r2SCAN meta-GGA predicts that Al1 Cr1 O6 Pd1 [P42nm, tetragonal] has a field gradient Vzz (Al) of -0.73 ×10²¹ V/m², a field gradient's asymmetry (Al) of 0.25, a quadrupole coupling size (Al) of 2.57 MHz, a highest NQR line (Al) of 0.763 MHz, a field gradient Vzz (Cr) of 7.90 ×10²¹ V/m² and a field gradient's asymmetry (Cr) of 0.47.
r2SCAN+rVV10 predicts that Cd1 Cs1 Dy1 Se3 [Cmcm, orthorhombic] has a field gradient Vzz (Cs) of 5.40 ×10²¹ V/m², a field gradient's asymmetry (Cs) of 0.16, a quadrupole coupling size (Cs) of 0.448 MHz, a highest NQR line (Cs) of 0.096 MHz, a field gradient Vzz (Cd) of -7.10 ×10²¹ V/m² and a field gradient's asymmetry (Cd) of 0.06.
r2SCAN meta-GGA predicts that In1 Sn1 Y1 [P3m1, trigonal] has a field gradient Vzz (Sn) of 1.79 ×10²¹ V/m² and a field gradient's asymmetry (Sn) of 0.00.
r2SCAN meta-GGA gives Fe1 Hf1 Si1 [Pnma, orthorhombic] a field gradient Vzz (Si) of 1.08 ×10²¹ V/m² and a field gradient's asymmetry (Si) of 0.12.
r2SCAN+rVV10 gives C12H11Br4NO2 [P21, monoclinic] a field gradient Vzz (N) of -7.98 ×10²¹ V/m², a field gradient's asymmetry (N) of 0.15, a quadrupole coupling size (N) of 3.94 MHz and a highest NQR line (N) of 3.10 MHz.
r2SCAN+U predicts that Cr2 F9 K1 Pb1 [Pnma, orthorhombic] has a field gradient Vzz (K) of -1.88 ×10²¹ V/m², a field gradient's asymmetry (K) of 0.65, a quadrupole coupling size (K) of 2.74 MHz, a highest NQR line (K) of 1.46 MHz, a field gradient Vzz (Pb) of -10.6 ×10²¹ V/m² and a field gradient's asymmetry (Pb) of 0.85.
r2SCAN meta-GGA gives C2 Cs2 Pd1 [P-3m1, trigonal] a field gradient Vzz (Cs) of 11.6 ×10²¹ V/m², a field gradient's asymmetry (Cs) of 0.00, a quadrupole coupling size (Cs) of 0.965 MHz, a highest NQR line (Cs) of 0.207 MHz, a field gradient Vzz (C) of -5.02 ×10²¹ V/m² and a field gradient's asymmetry (C) of 0.00.
r2SCAN+U+rVV10 gives CsRb2MoCl6 [Pmmn] a field gradient Vzz (Cs) of -6.82 ×10²¹ V/m², a field gradient's asymmetry (Cs) of 0.83, a quadrupole coupling size (Cs) of 0.565 MHz, a highest NQR line (Cs) of 0.112 MHz, a field gradient Vzz (Rb) of 2.66 ×10²¹ V/m² and a field gradient's asymmetry (Rb) of 0.76.
r2SCAN+rVV10 gives Fe1 P1 Sr1 [P4/nmm, tetragonal] a field gradient Vzz (Sr) of -3.78 ×10²¹ V/m², a field gradient's asymmetry (Sr) of 0.12, a quadrupole coupling size (Sr) of 27.9 MHz, a highest NQR line (Sr) of 4.64 MHz, a field gradient Vzz (Fe) of -0.31 ×10²¹ V/m² and a field gradient's asymmetry (Fe) of 0.98.
r2SCAN meta-GGA gives Ba2 Sn3 [Cmce, orthorhombic] a field gradient Vzz (Ba) of -1.06 ×10²¹ V/m², a field gradient's asymmetry (Ba) of 1, a quadrupole coupling size (Ba) of 6.05 MHz and a highest NQR line (Ba) of 3.49 MHz.
r2SCAN meta-GGA gives Ga3 Ru1 Tm1 [Pm-3m, cubic] a field gradient Vzz (Ru) of 2.84 ×10²¹ V/m², a field gradient's asymmetry (Ru) of 0.00, a quadrupole coupling size (Ru) of 31.6 MHz and a highest NQR line (Ru) of 9.49 MHz.
r2SCAN meta-GGA gives Ca1 Hf1 Zn17 [R3m, rhombohedral] a field gradient Vzz (Ca) of 0.25 ×10²¹ V/m², a field gradient's asymmetry (Ca) of 0.00, a quadrupole coupling size (Ca) of 0.250 MHz, a highest NQR line (Ca) of 0.053 MHz, a field gradient Vzz (Hf) of -0.08 ×10²¹ V/m² and a field gradient's asymmetry (Hf) of 0.00.
r2SCAN+U gives Cr1 O9 Sb2 Sr3 [P-3m1, trigonal] a field gradient Vzz (Cr) of -0.70 ×10²¹ V/m², a field gradient's asymmetry (Cr) of 0.00, a quadrupole coupling size (Cr) of 2.53 MHz, a highest NQR line (Cr) of 1.26 MHz, a field gradient Vzz (Sb) of -1.42 ×10²¹ V/m² and a field gradient's asymmetry (Sb) of 0.00.
r2SCAN meta-GGA predicts that Nb3 Ru4 V1 [P4/mmm, tetragonal] has a field gradient Vzz (V) of 0.86 ×10²¹ V/m², a field gradient's asymmetry (V) of 0.00, a quadrupole coupling size (V) of 1.08 MHz and a highest NQR line (V) of 0.231 MHz.
r2SCAN meta-GGA gives Ni4 Sc5 Si6 [Immm, orthorhombic] a field gradient Vzz (Ni) of 3.57 ×10²¹ V/m², a field gradient's asymmetry (Ni) of 0.48, a quadrupole coupling size (Ni) of 14.0 MHz and a highest NQR line (Ni) of 7.25 MHz.
r2SCAN meta-GGA gives Ti4SnGeN2 [P-6m2] a field gradient Vzz (Sn) of -26.1 ×10²¹ V/m², a field gradient's asymmetry (Sn) of 0.00, a field gradient Vzz (Ge) of -19.3 ×10²¹ V/m², a field gradient's asymmetry (Ge) of 0.00, a quadrupole coupling size (Ge) of 91.7 MHz and a highest NQR line (Ge) of 15.3 MHz.